* monoclinic WZrO4 in #12: r2SCAN+U total magnetic moment per atom 0.00 μ_B/atom
* Ni5Al6O14 in C2/m: r2SCAN ΔEf -2.43 eV per atom
* orthorhombic SnCs5As2P in #62: r2SCAN+rVV10 calculated VBM–CBM gap 1.02 eV
* trigonal Be15PbO16 in #143: r2SCAN bulk modulus K 173 GPa
* Ba2CdTe3 in Pnma, temperature: 300: Boltzmann equation in r2SCAN+rVV10 isotropic average of the lattice thermal conductivity tensor at 300 K (Boltzmann transport, r2SCAN meta-GGA) 1.03 W/m-K, lattice thermal conductivity along the least conductive direction at 300 K (BTE, r2SCAN) 0.78 W/m-K, ratio of maximum to minimum directional lattice thermal conductivity at 300 K from the Boltzmann transport equation with the r2SCAN functional 1.75, mean phonon Γ/ω (r2SCAN+vdW, 300 K) 2.1 %, coherence fraction κC/(κP + κC) at 300 K in vdW-corrected r2SCAN 14 %
* triclinic Al4AgCs3O8 in #2: r2SCAN crystallographic density Dx 4.11 g/cm3, E_compound − E_competing phases 83 meV atom⁻¹, cohesive energy per atom 5.17 eV per atom
* monoclinic AlAg11Ca in #12: r2SCAN ΔEf -0.09 eV per atom
* trigonal SiC2N2O6F6 in #164: r2SCAN+rVV10 atomic volume 17.5 Å3/atom
* tetragonal ErOI in #130: r2SCAN+rVV10 atomic volume 24.2 Å3/atom
* rhombohedral Ni2La2Te in #166: r2SCAN e-ph-limited resistivity at 300 K, minimised over current direction 79.30 μΩ·cm, resistivity anisotropy ρ_max/ρ_min 1.06, phonon contribution to the resistivity at 77 K (Ziman formula, r2SCAN meta-GGA) 16.80 μΩ·cm, temperature coefficient of the phonon-limited resistivity at 300 K in r2SCAN 0.346 % per K, Drude mean free time of electrons at 300 K from the r2SCAN functional 8.6 fs, ħω_p (r²SCAN) 2.63 eV
* triclinic Ru2Ni2La2PbSrO12 in #1: r2SCAN tensile modulus 172 GPa
* Sr2MgTeO6 in I4/m, (121) surface: r2SCAN γ_surf 1.47 J m-2